compound & space group & functional & remark & highest-frequency Γ mode without LO–TO splitting [1/cm] \\
\hline
CsRbLi2TiSe4 & P2 & r2SCAN meta-GGA & without LO-TO splitting & 422 \\